Calculated properties

Within PBE+D3(BJ), a neutral S vacancy defect (site 6 of 8) in trigonal SnW₂MoS₈ in P3m1, no. 156 (simulation box of 36 atoms) is found to have a density of states within about 0.4 eV of the Fermi level of 0.164 states/eV per atom.
Within PBE+D3(BJ), Se substituting for S (site 3 of 6) in W2SnS6 in P3m1 (1 in 24) is found to have a density of states within about 0.4 eV of the Fermi level of 0.091 states/eV per atom.
Neutral Zr on the Nb site in rhombohedral ZrNbCN in R3m, no. 160 (simulation box of 28 atoms) was studied in r2SCAN meta-GGA, where its density of states within about 0.4 eV of the Fermi level equals 0.296 states/eV per atom.
Bi substituting for Nb (site 1 of 3) in TaNb6C7 in R-3m (5.56% Bi) was studied in optB88-vdW, where its density of states within about 0.4 eV of the Fermi level equals 0.346 states/eV per atom.